Computed values

attack by two HF(aq) on the SiN_x model cluster Si(NHSiH<sub>3</sub>)(NH<sub>2</sub>)<sub>2</sub>-NH<sub>2</sub> with rupture of the Si–N bond, 3 further explicit waters, etchant at 1 mol/L, its parts already together, associative path by LC-ωPBE-D3(BJ)/SMD//B3LYP-D4 (remark: this method missed its lab check) → Gibbs energy of the third transition state relative to the separated reactants (Si-O forms and H transfer, 25 °C) -38.9 kJ/mol, Gibbs energy of the fourth intermediate relative to the separated reactants (adduct, 25 °C) -67.9 kJ/mol, Gibbs energy of the fifth intermediate relative to the separated reactants (adduct, 25 °C) -60.6 kJ/mol, Gibbs energy of the fourth transition state relative to the separated reactants (H transfer, 25 °C) -52.8 kJ/mol, Gibbs energy of the sixth intermediate relative to the separated reactants (adduct, 25 °C) -123.9 kJ/mol, Gibbs energy of the fifth transition state relative to the separated reactants (Si-N breaks, 25 °C) -84.1 kJ/mol
aqueous cleavage of the Si-C bond of SiH-CH2 at a corner of the cage Si4(CH2)6, whose other corners bear H (a cluster model of SiC) by acid hydrolysis with H3O⁺, 3 further explicit waters, etchant at 1 mol/L, dissociative path by ωB97M-V/SMD//B3LYP-D4 (remark: this method missed its lab check; no saddle was found, so a constrained structure stands in for it; in ωB97M-V/SMD it lies below a neighboring minimum, so is no barrier from that side; probably too high, as the hydronium must stay beside the bond) → Gibbs energy of the third transition state relative to the separated reactants (Si-O forms and H transfer, 25 °C) 168.1 kJ/mol
aqueous cleavage of the Si-Si bond of SiH(OSiH3)2-SiH3 (a cluster model of silicon's native oxide) by water (helped by NH3), 3 further explicit waters, etchant at 1 mol/L, associative path by ωB97M-V/SMD//B3LYP-D4 (remark: this method missed its lab check; in ωB97M-V/SMD it lies below a neighboring minimum, so is no barrier from that side) → Gibbs energy of the third transition state relative to the separated reactants (H transfer, 25 °C) 15.8 kJ/mol
OH⁻ attack in water that cleaves the Ge–O bond of Ge(OH)<sub>2</sub>F-OSiH<sub>3</sub> (a molecular model of SiGe oxide), 3 further explicit waters, etchant at 1 mol/L, associative path by ωB97M-V/SMD//B3LYP-D4 (remark: this method missed its lab check; in ωB97M-V/SMD it lies below a neighboring minimum, so is no barrier from that side) → Gibbs energy of the third transition state relative to the separated reactants (2 H transfers, 25 °C) -1.6 kJ/mol
aqueous-phase Si–Sb bond cleavage of SiF<sub>3</sub>–SbH<sub>2</sub> by the HF<sub>2</sub>⁻ anion (cluster model of Si doped with Sb), 3 further explicit waters, etchant at 1 mol/L, associative path by ωB97M-V/SMD//B3LYP-D4 (remark: this method missed its lab check; the vibrations don't confirm a saddle) → Gibbs energy of the third transition state relative to the separated reactants (Si-Sb breaks, 25 °C) 3.8 kJ/mol
Si-Si bond oxidation by H<sub>2</sub>O<sub>2</sub> in water (silicon cluster model Si(SiH<sub>3</sub>)F<sub>2</sub>-SiH<sub>3</sub>), 1 further explicit water, etchant at 1 mol/L, multistep oxidation by ωB97M-V/C-PCM//B3LYP-D4 (remark: this method missed its lab check; a structure keeps a stray imaginary mode) → Gibbs energy of the third transition state relative to the separated reactants (Si-O forms, Si-Si breaks, O-O breaks and H transfer, 25 °C) 86.7 kJ/mol
the aqueous cleavage of the Si-Ge bond of SiH2(GeH3)-GeH3 (a cluster model of SiGe) by HF with H3O⁺, 3 further explicit waters, etchant at 1 mol/L, its parts already together, associative path by ωB97M-V/C-PCM//B3LYP-D4 (remark: this method missed its lab check; in ωB97M-V/SMD it lies below a neighboring minimum, so is no barrier from that side) → Gibbs energy of the third transition state relative to the separated reactants (2 H transfers, 25 °C) 145.3 kJ/mol